Simulation summary

GGA-PBEsol gives CsSnClIBr in Pmmm (1/1 SL) an average distance from Br to its 2 nearest neighbors of 3.051 Å.
GGA-PBE gives a 2D sheet of ZrSSe (parallel-stacked bilayer, Se on top of Se) an electron affinity χ of 5.3 eV.
LDA predicts that CeLaTa2SeS in P4mm (1/1 SL) has a mean atomic volume of 24 Å³ per atom.
GGA-PBEsol predicts that Pb2FeSe2Te in P3m1 has a ΔE_f of -0.2 eV/atom.